## amorphous silicon oxycarbide with 9% C and no H (modelled as Si42C10O64), one H2 molecule, at one cell's bottleneck, in a ring of 7 Si and 7 O atoms, centred 2.3 Å from the nearest atom of the undisturbed glass, closest contact H to O 2.21 Å, at the transition state
r2SCAN+rVV10 results
remark: the glass is a bond-switching model
harmonic wavenumber of the guest with the glass held still (highest mode): 4430 cm-1
harmonic wavenumber of the guest with the glass held still (2nd highest mode): 650 cm-1
harmonic wavenumber of the guest with the glass held still (3rd highest mode): 480 cm-1
harmonic wavenumber of the guest with the glass held still (4th highest mode): 430 cm-1
harmonic wavenumber of the guest with the glass held still (5th highest mode): 330 cm-1

## the gas-phase dissociative electron attachment e⁻ + C2F5CH=CH2 → CF3CF2CHCH⁻ + H, parent molecule: 3,3,4,4,4-pentafluoro-1-butene
PBE0-D3(BJ)//ωB97X-D3(BJ) results
remark: not checked against measurements
thermochemical threshold energy at 0 K: 3.04 eV

## the reaction SiH2Br* → SiH2* + Br* on Mo/Si-terminated tetragonal MoSi2(110)
RPBE//rev-vdW-DF2 results
remark: not checked against measurements
reaction energy (each species adsorbed separately): -0.47 eV

## wz-GaN:Zn,Mo with 6.25% Zn and 2.08% Mo as percentages of all cation sites, stress-free, one quasi-random Ga44Zn3MoN48 cell
DFT (PBEsol) results
remark: the same calculation in r2SCAN+rVV10 missed its lab check
optical permittivity perpendicular to c: 6.23
optical permittivity along c: 6.54